Calculated properties

a substrate-free GeO2 film (tetragonal rutile, P42/mnm) with (110) orientation and 4 layers of cations ((2×1) surface cell of 36 Å², 2 HF adsorbed per side) was studied in r2SCAN+rVV10 (remark: not checked against measurements; sensitive to the arrangement of H; the k-mesh can miss a band edge), where its χ (bulk CBM, two-surface average) equals 5.69 eV. Within one-shot HSE06 on r2SCAN+rVV10 orbitals and geometries, a freestanding (11-20)-oriented α-Ga2O3 (corundum structure, R-3c) film 4 cation layers thick (indices based on a 5.0 × 5.0 × 13.4 Å unit cell, bare surfaces) (remark: not checked against measurements; the k-mesh can miss a band edge) is found to have a χ (bulk CBM, two-surface average) of 4.56 eV. a slab model of the orthorhombic Pca21 ZrO2 (101) surface (free-standing, 8 cation layers) (polarization along c, on each face 1 sets of 3 O swapped for 2 N per 37 Å² cell, faces named by the polarization of the slab as cut) was studied in r2SCAN+rVV10 (remark: not checked against measurements; the film left that phase as it relaxed, and what it became depends on the search; the k-mesh can miss a band edge), where its EA of the positively polarized surface equals 1.47 eV, its E_vac − E_CBM at the negative polar face equals 1.46 eV and its computed E_gap (counting any surface states) equals 3.82 eV. Within r2SCAN+rVV10, a t-HfO2 (100) slab in vacuum (P42/nmc, 8 cation layers) (indexed with a = 3.6 Å, b = 3.6 Å, c = 5.2 Å, coverage of 4 H2O per 37 Å² on each surface) (remark: not checked against measurements; it may have no barrier to the lower form; some molecules are loosely bound and turn easily; sensitive to the arrangement of H; only metastable; the k-mesh can miss a band edge) is found to have an E_vac − E_CBM(bulk) at the face with the lower vacuum level of 2.14 eV. a Pbcn SnO2 (110) slab model (α-PbO2 prototype, 4 cation layers, no substrate) (indexed with a = 4.7 Å, b = 5.7 Å, c = 5.2 Å, coverage of 2 HF per 39 Å² on each surface) was studied in r2SCAN+rVV10 (remark: not checked against measurements; sensitive to the arrangement of H; the k-mesh can miss a band edge), where its χ (bulk CBM, two-surface average) equals 6.83 eV. a slab model of the orthorhombic Pca21 Hf0.5Zr0.5O2 (100) surface (free-standing, 6 cation layers) (polarization along the c axis, alternating Hf/Zr layers, coverage of 2 NH3 per 26 Å² on each surface) was studied in r2SCAN+rVV10 (remark: not checked against measurements; the lowest empty level may be a vacuum state; sensitive to the arrangement of H; the k-mesh can miss a band edge), where its E_vac − E_CBM at the negative polar face equals 0.79 eV and its computed E_gap (counting any surface states) equals 3.71 eV. a free-standing (01-11) film of 6 cation layers cut from hexagonal (P-3m1) La2O3 (2 F for each of 3 O removed from each face per 55 Å² cell, 2×1, Miller indices referred to a 3.9 × 3.9 × 6.1 Å cell) was studied in one-shot HSE06 on r2SCAN+rVV10 orbitals and geometries (remark: not checked against measurements; the k-mesh can miss a band edge), where its χ (bulk CBM, two-surface average) equals 1.76 eV. Within r2SCAN+rVV10, a free-standing (100) film of 6 cation layers cut from rutile (P42/mnm) TiO2 (2×2 cell, with 5 HF taken up on each face per 54 Å² cell) (remark: not checked against measurements; some molecules are loosely bound and turn easily; sensitive to the arrangement of H; the k-mesh can miss a band edge) is found to have a χ (bulk CBM, two-surface average) of 4.96 eV. Within one-shot HSE06 on r2SCAN+rVV10 orbitals and geometries, a freestanding anatase-phase (I41/amd) TiO2 nanosheet with (101) faces and 6 cation layers (unpassivated slab, 2×1 in-plane supercell, 1 Sr in place of Ti and 1 missing O per 39 Å², dopants in the second cation plane) (remark: not checked against measurements; one-shot gaps come out too wide in this compound; the k-mesh can miss a band edge) is found to have an electron affinity E_ea of the film face nearer the dopant atoms of 4.48 eV, an electron affinity of the far surface of 4.21 eV and a computed E_gap (counting any surface states) of 4.19 eV. a free-standing (100) film of 6 cation layers cut from cubic (fluorite, Fm-3m) CeO2 (with 1 HCl taken up on each face per 29 Å² cell) was studied in HSE06 on r2SCAN+rVV10 geometries (remark: not checked against measurements; sensitive to the arrangement of H; the k-mesh can miss a band edge), where its χ (bulk CBM, two-surface average) equals 5.46 eV.